{"compound": "α-cristobalite SiO2(101) with 4.9 single silanols per nm²", "system": "reaction O-SiH2(SiH3)* + NH3 → O-SiH2(NH2)* + SiH4 (co-reactant's ligand exchange; following O-H* + Si3H8 → O-SiH2(SiH3)* + SiH4; the grafted Si is bonded to one O of the surface), 1.63 nm² cell", "method": "transition-state theory on HSE06-D3(BJ)//r2SCAN+rVV10 with a CCSD(T) cluster correction", "remark": "r2SCAN+rVV10 missed its lab check on barriers; a higher saddle may lie on the way", "log10(r/s⁻¹) per free site from the gas at 1 Torr and 100 °C": -12.3, "log10(r/s⁻¹) per free site from the gas at 1 Torr and 200 °C": -9.3, "log10(r/s⁻¹) per free site from the gas at 1 Torr and 300 °C": -7.4, "log10(r/s⁻¹) per free site from the gas at 1 Torr and 400 °C": -6.0, "lg(k/s⁻¹) for passage over the barrier from the adsorbed state at 100 °C": -11.4, "lg(k/s⁻¹) for passage over the barrier from the adsorbed state at 200 °C": -6.5}